Calculated properties

r²SCAN run on Ta at the Σ3 (111)[1-10] symmetric tilt grain boundary in bcc Mo, substituting for Mo 2.9 Å from the boundary plane, one solute atom per 0.69 nm² (remark: this method missed its lab check) finished: segregation energy relative to a substitutional site in bulk Mo (negative = favorable segregation) = 0.08 eV
r²SCAN run on Cr at the Mo(001)/TiN(001) coincidence interface, solute on the most open Mo site, one per 0.79 nm², 8:9 cell match, 45° rotation, TiN strain -0.7% and -0.7% (remark: not checked against measurements; an idealized interface, with no sites tried inside the TiN) finished: segregation energy relative to a substitutional site in bulk Mo (negative = favorable segregation) = 0.09 eV